{"compound": "Cl4La3NdTe4", "space_group": "Pmm2", "method": "PET-OMat-S (machine-learned potential)", "atomic volume [A^3/atom]": 28.5}
{"compound": "Cu2IrNi3", "space_group": "P-3m1", "method": "r2SCAN meta-GGA", "atomic volume [A^3/atom]": 11.6}